Computed values

Formula; System; Method; Remark; Result
N₂H₄* → 2 NH₂* on Cp-precovered Rh(111) (1.9 Cp/nm²); cell cross-section 1.57 nm^2; rev-vdW-DF2; this method missed its lab check on clean surfaces' barriers; "activation barrier from the adsorbed reactant 0.41 eV; reverse activation barrier from the separately adsorbed products 1.73 eV"
Mo(acac)3* → Mo(CH₃C(O)CC(CH₃)O)(acac)2* + H* on Si-modified Mo(110) (Si coverage 11.4 nm⁻²); 1.75 nm² cell, acac: acetylacetonate; r²SCAN+rVV10//rev-vdW-DF2; the same calculation in rev-vdW-DF2 missed its lab check on clean surfaces' barriers; "activation barrier from the adsorbed reactant 0.88 eV; energy of the transition state relative to the gas-phase reactant -1.19 eV"
CCCHO* → CHCC* + O* on Ir(100); -; optB88-vdW//rev-vdW-DF2; the same calculation in rev-vdW-DF2 missed its lab check; activation barrier from the adsorbed reactant 0.83 eV
Al(C₂H₅)₃Cl* → Al(C₂H₅)₃* + Cl* on θ-CuAl₂(101) (Al/Cu-terminated); -; optB88-vdW//rev-vdW-DF2; "the same calculation in rev-vdW-DF2 missed its lab check; only an estimate, as no saddle converged"; activation barrier from the adsorbed reactant 0.26 eV
Ru(acac)3* ⟶ Ru(CH₃C(O)CHC(CH₂)O)(acac)2* + H* over Ru(101̄5) at a precoverage of 4.1 CH₃ nm⁻²; 1.69 nm² cell, acac: acetylacetonate; optB88-vdW//rev-vdW-DF2; the same calculation in rev-vdW-DF2 missed its lab check on clean surfaces' barriers; "activation barrier from the adsorbed reactant 0.95 eV; energy of the transition state less that on the clean surface, both relative to the gas 2.68 eV"
loss of one N atom from adsorbed CHCHN to the Co/Si-terminated CoSi₂(110) surface, leaving C₂H₂* and N*; -; RPBE//rev-vdW-DF2; -; activation barrier from the adsorbed reactant 1.49 eV